DFT (PBE) gives a (110) surface slab of AsIn (about 11 Å thick, with Sb for the outermost As) an ionization energy of 4.16 eV.